Calculations on neutral V_C in Sc6Mg2CO (space group Fm-3m) (40-atom supercell, referenced to the pure elements) with HSE06 (remark: doubtful: it includes the strain energy of another functional's geometry) yield a formation energy of 2.74 eV.

Calculations on In_Zr in ZrGe2N4 (space group Cc) (doped with 25% indium) with SCAN+rVV10 yield a net spin moment of the cell of 0.999 μB and a largest spin moment on one atom of 0.521 μB.